DFT results

- Te-I, manganese at an interstitial site: DD-RSH-CAM (remark: this charge state isn't settled) shortest Mn–Te separation, defect charge +2 2.82 Å